InN | DFT-r2SCAN | Pugh's ductility index (B/G) 2.47 | speed of longitudinal sound waves 5.61 km s⁻¹ | transverse sound velocity 2.88 km s⁻¹ | average speed of sound 3.22 km s⁻¹ | Debye temperature θD 384 K | amorphous limit of the lattice thermal conductivity 1.0 W/m·K [lab value: Debye temperature 660 K (calorimetric, fit over narrow temperature range, heat capacity Debye fit)]
LiCuVO4 (space group Imma) | DFT-r2SCAN | Pugh's ductility index (B/G) 1.98 | speed of longitudinal sound waves 6.31 km s⁻¹ | transverse sound velocity 3.47 km s⁻¹ | average speed of sound 3.86 km s⁻¹ | Debye temperature θD 532 K | amorphous limit of the lattice thermal conductivity 1.6 W/m·K
W2V3Ti (space group No. 164) | DFT-r2SCAN (remark: metallic, and in good metals electrons carry most of the heat) | Pugh's ductility index (B/G) 2.57 | speed of longitudinal sound waves 5.58 km s⁻¹ | transverse sound velocity 2.83 km s⁻¹ | average speed of sound 3.17 km s⁻¹ | Debye temperature θD 383 K | amorphous limit of the lattice thermal conductivity 1.0 W/m·K
FrCoCl3 (space group P63/mmc) | r2SCAN+U+rVV10 | Pugh's ductility index (B/G) 1.81 | speed of longitudinal sound waves 2.84 km s⁻¹ | transverse sound velocity 1.60 km s⁻¹ | average speed of sound 1.78 km s⁻¹ | Debye temperature θD 176 K | amorphous limit of the lattice thermal conductivity 0.37 W/m·K
LaMgNi (space group P-62m) | DFT-r2SCAN (remark: metallic, and in good metals electrons carry most of the heat) | Pugh's ductility index (B/G) 2.79 | speed of longitudinal sound waves 3.91 km s⁻¹ | transverse sound velocity 1.93 km s⁻¹ | average speed of sound 2.16 km s⁻¹ | Debye temperature θD 229 K | amorphous limit of the lattice thermal conductivity 0.55 W/m·K
FeCu2SiS4 (space group No. 121) | DFT-r2SCAN | Pugh's ductility index (B/G) 2.49 | speed of longitudinal sound waves 5.81 km s⁻¹ | transverse sound velocity 2.97 km s⁻¹ | average speed of sound 3.33 km s⁻¹ | Debye temperature θD 380 K | amorphous limit of the lattice thermal conductivity 0.96 W/m·K
Al2Fe3Nb (space group No. 12) | DFT-r2SCAN (remark: metallic, and in good metals electrons carry most of the heat) | Pugh's ductility index (B/G) 1.73 | speed of longitudinal sound waves 5.76 km s⁻¹ | transverse sound velocity 3.29 km s⁻¹ | average speed of sound 3.65 km s⁻¹ | Debye temperature θD 460 K | amorphous limit of the lattice thermal conductivity 1.2 W/m·K
SnAu2Ag9 (space group No. 123) | DFT-r2SCAN (remark: metallic, and in good metals electrons carry most of the heat) | Pugh's ductility index (B/G) 4.18 | speed of longitudinal sound waves 3.45 km s⁻¹ | transverse sound velocity 1.47 km s⁻¹ | average speed of sound 1.66 km s⁻¹ | Debye temperature θD 189 K | amorphous limit of the lattice thermal conductivity 0.52 W/m·K
Zn2Co5Mn (space group No. 139) | DFT-r2SCAN (remark: metallic, and in good metals electrons carry most of the heat) | Pugh's ductility index (B/G) 1.80 | speed of longitudinal sound waves 5.82 km s⁻¹ | transverse sound velocity 3.29 km s⁻¹ | average speed of sound 3.66 km s⁻¹ | Debye temperature θD 480 K | amorphous limit of the lattice thermal conductivity 1.3 W/m·K
BaGe2O5 (space group No. 64) | DFT-r2SCAN | Pugh's ductility index (B/G) 1.80 | speed of longitudinal sound waves 5.67 km s⁻¹ | transverse sound velocity 3.20 km s⁻¹ | average speed of sound 3.56 km s⁻¹ | Debye temperature θD 459 K | amorphous limit of the lattice thermal conductivity 1.3 W/m·K
ZnY4Ge3 (space group No. 25) | DFT-r2SCAN (remark: metallic, and in good metals electrons carry most of the heat) | Pugh's ductility index (B/G) 1.48 | speed of longitudinal sound waves 5.13 km s⁻¹ | transverse sound velocity 3.06 km s⁻¹ | average speed of sound 3.39 km s⁻¹ | Debye temperature θD 354 K | amorphous limit of the lattice thermal conductivity 0.77 W/m·K
Fe3Co5 (space group P4/mmm) | DFT-r2SCAN (remark: metallic, and in good metals electrons carry most of the heat) | Pugh's ductility index (B/G) 1.91 | speed of longitudinal sound waves 6.31 km s⁻¹ | transverse sound velocity 3.50 km s⁻¹ | average speed of sound 3.90 km s⁻¹ | Debye temperature θD 518 K | amorphous limit of the lattice thermal conductivity 1.5 W/m·K
Sn3Pt2MgCa2 (space group No. 8) | DFT-r2SCAN (remark: metallic, and in good metals electrons carry most of the heat) | Pugh's ductility index (B/G) 1.96 | speed of longitudinal sound waves 3.97 km s⁻¹ | transverse sound velocity 2.19 km s⁻¹ | average speed of sound 2.44 km s⁻¹ | Debye temperature θD 257 K | amorphous limit of the lattice thermal conductivity 0.58 W/m·K
CoPtTeO6 (space group P42nm) | r2SCAN+U | Pugh's ductility index (B/G) 2.40 | speed of longitudinal sound waves 6.39 km s⁻¹ | transverse sound velocity 3.31 km s⁻¹ | average speed of sound 3.70 km s⁻¹ | Debye temperature θD 496 K | amorphous limit of the lattice thermal conductivity 1.5 W/m·K
PdAu2Ga2 (space group C2/m) | DFT-r2SCAN (remark: metallic, and in good metals electrons carry most of the heat) | Pugh's ductility index (B/G) 4.56 | speed of longitudinal sound waves 3.37 km s⁻¹ | transverse sound velocity 1.39 km s⁻¹ | average speed of sound 1.57 km s⁻¹ | Debye temperature θD 185 K | amorphous limit of the lattice thermal conductivity 0.53 W/m·K
Sn4CoFe (space group No. 97) | DFT-r2SCAN (remark: metallic, and in good metals electrons carry most of the heat) | Pugh's ductility index (B/G) 1.57 | speed of longitudinal sound waves 4.20 km s⁻¹ | transverse sound velocity 2.47 km s⁻¹ | average speed of sound 2.73 km s⁻¹ | Debye temperature θD 305 K | amorphous limit of the lattice thermal conductivity 0.71 W/m·K
Y3RuPt2 (space group P4/mmm) | DFT-r2SCAN (remark: metallic, and in good metals electrons carry most of the heat) | Pugh's ductility index (B/G) 2.65 | speed of longitudinal sound waves 4.22 km s⁻¹ | transverse sound velocity 2.12 km s⁻¹ | average speed of sound 2.37 km s⁻¹ | Debye temperature θD 258 K | amorphous limit of the lattice thermal conductivity 0.63 W/m·K
In4Pd5Hf (space group No. 123) | DFT-r2SCAN (remark: metallic, and in good metals electrons carry most of the heat) | Pugh's ductility index (B/G) 3.45 | speed of longitudinal sound waves 4.08 km s⁻¹ | transverse sound velocity 1.87 km s⁻¹ | average speed of sound 2.11 km s⁻¹ | Debye temperature θD 240 K | amorphous limit of the lattice thermal conductivity 0.64 W/m·K
Ga3Zn2Zr (space group No. 65) | DFT-r2SCAN (remark: metallic, and in good metals electrons carry most of the heat) | Pugh's ductility index (B/G) 1.83 | speed of longitudinal sound waves 4.88 km s⁻¹ | transverse sound velocity 2.74 km s⁻¹ | average speed of sound 3.05 km s⁻¹ | Debye temperature θD 359 K | amorphous limit of the lattice thermal conductivity 0.90 W/m·K
ZnCsBr3 (space group No. 12) | r2SCAN+rVV10 | Pugh's ductility index (B/G) 2.05 | speed of longitudinal sound waves 2.28 km s⁻¹ | transverse sound velocity 1.24 km s⁻¹ | average speed of sound 1.38 km s⁻¹ | Debye temperature θD 127 K | amorphous limit of the lattice thermal conductivity 0.25 W/m·K
Y(HSeO3)(SeO3)·2H2O (space group P212121) | r2SCAN+rVV10 | Pugh's ductility index (B/G) 1.97 | speed of longitudinal sound waves 4.32 km s⁻¹ | transverse sound velocity 2.38 km s⁻¹ | average speed of sound 2.65 km s⁻¹ | Debye temperature θD 353 K | amorphous limit of the lattice thermal conductivity 1.0 W/m·K
RuCr2N (space group No. 160) | DFT-r2SCAN (remark: metallic, and in good metals electrons carry most of the heat) | Pugh's ductility index (B/G) 1.53 | speed of longitudinal sound waves 6.92 km s⁻¹ | transverse sound velocity 4.09 km s⁻¹ | average speed of sound 4.54 km s⁻¹ | Debye temperature θD 609 K | amorphous limit of the lattice thermal conductivity 1.7 W/m·K
Al4Ir3 (space group No. 166) | DFT-r2SCAN (remark: metallic, and in good metals electrons carry most of the heat) | Pugh's ductility index (B/G) 2.28 | speed of longitudinal sound waves 5.38 km s⁻¹ | transverse sound velocity 2.83 km s⁻¹ | average speed of sound 3.17 km s⁻¹ | Debye temperature θD 384 K | amorphous limit of the lattice thermal conductivity 1.0 W/m·K
Cu3Ni3Ti2 (space group No. 155) | DFT-r2SCAN (remark: metallic, and in good metals electrons carry most of the heat) | Pugh's ductility index (B/G) 3.15 | speed of longitudinal sound waves 5.69 km s⁻¹ | transverse sound velocity 2.69 km s⁻¹ | average speed of sound 3.03 km s⁻¹ | Debye temperature θD 392 K | amorphous limit of the lattice thermal conductivity 1.2 W/m·K
BiAg5S5 (space group No. 12) | DFT-r2SCAN (remark: metallic, and in good metals electrons carry most of the heat) | Pugh's ductility index (B/G) 2.52 | speed of longitudinal sound waves 3.39 km s⁻¹ | transverse sound velocity 1.73 km s⁻¹ | average speed of sound 1.94 km s⁻¹ | Debye temperature θD 210 K | amorphous limit of the lattice thermal conductivity 0.50 W/m·K
Ca3Sb2Te2S4 (space group No. 166) | r2SCAN+rVV10 | Pugh's ductility index (B/G) 1.63 | speed of longitudinal sound waves 4.17 km s⁻¹ | transverse sound velocity 2.42 km s⁻¹ | average speed of sound 2.69 km s⁻¹ | Debye temperature θD 269 K | amorphous limit of the lattice thermal conductivity 0.57 W/m·K
CHCl3 (space group Pnma) | r2SCAN+rVV10 | Pugh's ductility index (B/G) 1.75 | speed of longitudinal sound waves 2.90 km s⁻¹ | transverse sound velocity 1.65 km s⁻¹ | average speed of sound 1.84 km s⁻¹ | Debye temperature θD 204 K | amorphous limit of the lattice thermal conductivity 0.48 W/m·K
Zn3Tm (space group No. 62) | DFT-r2SCAN (remark: metallic, and in good metals electrons carry most of the heat) | Pugh's ductility index (B/G) 1.76 | speed of longitudinal sound waves 4.17 km s⁻¹ | transverse sound velocity 2.37 km s⁻¹ | average speed of sound 2.64 km s⁻¹ | Debye temperature θD 303 K | amorphous limit of the lattice thermal conductivity 0.74 W/m·K
ordered TiIrCuGa0.5Al0.5 (space group No. 115) | DFT-r2SCAN (remark: metallic, and in good metals electrons carry most of the heat) | Pugh's ductility index (B/G) 3.67 | speed of longitudinal sound waves 5.04 km s⁻¹ | transverse sound velocity 2.25 km s⁻¹ | average speed of sound 2.54 km s⁻¹ | Debye temperature θD 314 K | amorphous limit of the lattice thermal conductivity 0.92 W/m·K
PtNi3Mg3O8 (space group No. 166) | r2SCAN+U | Pugh's ductility index (B/G) 1.72 | speed of longitudinal sound waves 6.72 km s⁻¹ | transverse sound velocity 3.85 km s⁻¹ | average speed of sound 4.28 km s⁻¹ | Debye temperature θD 591 K | amorphous limit of the lattice thermal conductivity 1.7 W/m·K
ZrCuKF7 (space group No. 63) | DFT-r2SCAN | Pugh's ductility index (B/G) 2.48 | speed of longitudinal sound waves 4.70 km s⁻¹ | transverse sound velocity 2.41 km s⁻¹ | average speed of sound 2.70 km s⁻¹ | Debye temperature θD 339 K | amorphous limit of the lattice thermal conductivity 0.94 W/m·K
W2YbLiO8 (space group No. 13) | DFT-r2SCAN | Pugh's ductility index (B/G) 2.26 | speed of longitudinal sound waves 4.52 km s⁻¹ | transverse sound velocity 2.38 km s⁻¹ | average speed of sound 2.67 km s⁻¹ | Debye temperature θD 347 K | amorphous limit of the lattice thermal conductivity 0.99 W/m·K